Computed values

| formula | space group | theory | modulus of rigidity [GPa] | elastic modulus [GPa] | negative ratio of transverse to axial strain | ρ [g cm⁻³] | bulk modulus (K) [GPa] | A^U | measured |
|---|---|---|---|---|---|---|---|---|---|
| La2Ir2In | C2/c | r²SCAN | 20.9 | 58.4 | 0.40 | 10.8 | 93.1 | 0.47 | - |
| CrSO₄·5H₂O | P1̄, No. 2 | r2SCAN+U+rVV10 | 14.4 | 38.1 | 0.32 | 2.19 | 31.9 | 0.99 | - |
| Ni₆O₇ | P1̄, No. 2 | r2SCAN+U | 92.6 | 237 | 0.28 | 6.22 | 175 | 0.11 | - |
| 10H-ZnS | P63mc | r²SCAN | 35.8 | 93.1 | 0.30 | 4.13 | 78.4 | 0.17 | ZnS (hexagonal, P63mc): density = 4.09 g/cm³; ZnS (phase not stated): Young's modulus = 75 GPa (single crystal), Poisson's ratio = 0.3, bulk modulus = 76.3 GPa; ZnS (sphalerite, F-43m): shear modulus = 32.3 GPa (isotropic polycrystalline average) |